DFT (r2SCAN) gives Rh₃CuCa₂O₈ in Cm a root-mean-square displacement of Ca along one axis at 0 K of 0.048 Å, a root-mean-square displacement of Cu along one axis at 0 K of 0.045 Å, a root-mean-square displacement of Rh along one axis at 0 K of 0.031 Å and a root-mean-square displacement of O along one axis at 0 K of 0.053 Å. DFT (r2SCAN) gives CaAu2F8 in I422 a root-mean-square displacement of Ca along one axis at 0 K of 0.050 Å, a root-mean-square displacement of Au along one axis at 0 K of 0.034 Å and a root-mean-square displacement of F along one axis at 0 K of 0.066 Å. r²SCAN+U gives vanadium fluorophosphate (V(PO₄)F) in C2/c a root-mean-square displacement of V along one axis at 0 K of 0.038 Å, a root-mean-square displacement of P along one axis at 0 K of 0.040 Å, a root-mean-square displacement of O along one axis at 0 K of 0.057 Å and a root-mean-square displacement of F along one axis at 0 K of 0.060 Å. r²SCAN+rVV10 gives CdHg₂Te₃ in Cc a root-mean-square displacement of Hg along one axis at 0 K of 0.050 Å, a root-mean-square displacement of Cd along one axis at 0 K of 0.050 Å and a root-mean-square displacement of Te along one axis at 0 K of 0.044 Å. r²SCAN+U predicts that MnP2O8 in C2/c has a root-mean-square displacement of Mn along one axis at 0 K of 0.036 Å, a root-mean-square displacement of P along one axis at 0 K of 0.039 Å and a root-mean-square displacement of O along one axis at 0 K of 0.057 Å. r²SCAN+rVV10 gives SnHgAg₂SeS₃ in Cm a root-mean-square displacement of Ag along one axis at 0 K of 0.063 Å, a root-mean-square displacement of Hg along one axis at 0 K of 0.050 Å, a root-mean-square displacement of Sn along one axis at 0 K of 0.041 Å, a root-mean-square displacement of Se along one axis at 0 K of 0.051 Å and a root-mean-square displacement of S along one axis at 0 K of 0.057 Å. r²SCAN+rVV10 predicts that BaGa2GeSe6 in P1 has a root-mean-square displacement of Ba along one axis at 0 K of 0.050 Å, a root-mean-square displacement of Ga along one axis at 0 K of 0.044 Å, a root-mean-square displacement of Ge along one axis at 0 K of 0.042 Å and a root-mean-square displacement of Se along one axis at 0 K of 0.046 Å. r²SCAN+U predicts that YCrO4 in I4122 has a root-mean-square displacement of Y along one axis at 0 K of 0.036 Å, a root-mean-square displacement of Cr along one axis at 0 K of 0.037 Å and a root-mean-square displacement of O along one axis at 0 K of 0.061 Å. DFT (r2SCAN) gives Cs₃VO₈C in Cm a root-mean-square displacement of Cs along one axis at 0 K of 0.050 Å, a root-mean-square displacement of V along one axis at 0 K of 0.046 Å, a root-mean-square displacement of C along one axis at 0 K of 0.059 Å and a root-mean-square displacement of O along one axis at 0 K of 0.071 Å. r²SCAN+rVV10 predicts that GaS₂ in P1̄ has a root-mean-square displacement of Ga along one axis at 0 K of 0.047 Å and a root-mean-square displacement of S along one axis at 0 K of 0.056 Å. DFT (r2SCAN) gives CdCu₂GeTe₂S₂ in C2 a root-mean-square displacement of Cu along one axis at 0 K of 0.054 Å, a root-mean-square displacement of Cd along one axis at 0 K of 0.046 Å, a root-mean-square displacement of Ge along one axis at 0 K of 0.042 Å, a root-mean-square displacement of Te along one axis at 0 K of 0.039 Å and a root-mean-square displacement of S along one axis at 0 K of 0.051 Å. DFT (r2SCAN) predicts that LaZn2PN4 in I-42m has a root-mean-square displacement of La along one axis at 0 K of 0.033 Å, a root-mean-square displacement of Zn along one axis at 0 K of 0.040 Å, a root-mean-square displacement of P along one axis at 0 K of 0.037 Å and a root-mean-square displacement of N along one axis at 0 K of 0.053 Å.